[r2SCAN] Nb2VSnH (Ama2): E_f = -0.24 eV atom⁻¹
[r²SCAN+rVV10] NaCl-type LaAs: E_f = -1.84 eV atom⁻¹ [lab value: formation enthalpy = -73 kcal/mol (NaCl structure)]
[r2SCAN] Na6Li2Hg (I4/mmm): E_f = -0.09 eV atom⁻¹
[r2SCAN] SrMg2TeO6 (C2/m): E_f = -2.38 eV atom⁻¹
[r2SCAN] Ba2Si2TeO8 (P4bm): E_f = -2.72 eV atom⁻¹
[r2SCAN] Be5CN2 (I-4m2): E_f = -0.76 eV atom⁻¹
[r²SCAN+rVV10] ThBiPo (P4/nmm): E_f = -0.74 eV atom⁻¹
[r2SCAN] LiYIn2 (Fm-3m): E_f = -0.48 eV atom⁻¹
[PBE] LuTh2Al6 (P6/mmm): E_f = -0.40 eV atom⁻¹
[r²SCAN+rVV10] Rb6Ca5In4Cl20 (P1): E_f = -2.20 eV atom⁻¹
[r2SCAN] LaCd3 (Fm-3m): E_f = -0.36 eV atom⁻¹
[r2SCAN] ThZr2GeO8 (I-42m): E_f = -3.34 eV atom⁻¹
[r2SCAN] Re6CoGe (P-6m2): E_f = 0.13 eV atom⁻¹
[r2SCAN] SrMg2Ge2 (I4/mmm): E_f = -0.53 eV atom⁻¹
[r²SCAN+rVV10] InNb2CS2 (P-3m1): E_f = -0.89 eV atom⁻¹
[r²SCAN+rVV10] RbInBr2 (P4/nmm): E_f = -1.33 eV atom⁻¹
[r2SCAN] SrPaPd2P2 (P-3m1): E_f = -1.15 eV atom⁻¹
[r2SCAN] CaZn(SeCN)4 (I-4): E_f = -0.11 eV atom⁻¹
[r2SCAN] Nb2V3Ga (R-3m): E_f = -0.17 eV atom⁻¹
[r2SCAN] Ti2O (Pnnm): E_f = -1.97 eV atom⁻¹
[r²SCAN+rVV10] SeBr2Cl2 (I-42m): E_f = -0.33 eV atom⁻¹
[r2SCAN] KTi2OS2 (P4/mmm): E_f = -2.02 eV atom⁻¹
[r2SCAN] PrPd2Al3 (P6/mmm): E_f = -0.88 eV atom⁻¹
[r2SCAN] CaPbTi2O6 (R3): E_f = -2.97 eV atom⁻¹
[r2SCAN] ZrRhBe2 (Fm-3m): E_f = -0.44 eV atom⁻¹
[r2SCAN] Li2TiO3 (Imm2): E_f = -2.84 eV atom⁻¹ [lab value: Li2TiO3 (A): formation enthalpy = -1670.7 kJ/mol (298 K)]
[r2SCAN] NaIn2Sn (P4/mmm): E_f = -0.13 eV atom⁻¹
[r2SCAN] Rh3Bi2S2 (C2/m): E_f = -0.42 eV atom⁻¹
[r2SCAN] V2CS (P63/mmc): E_f = -0.85 eV atom⁻¹
[HSE06+D3] Y2ThC2Br2 (R-3m): E_f = -1.19 eV atom⁻¹
[r2SCAN] K3MoO3F3 (R3): E_f = -2.67 eV atom⁻¹
[r²SCAN+rVV10] WSeBr4 (P21): E_f = -0.51 eV atom⁻¹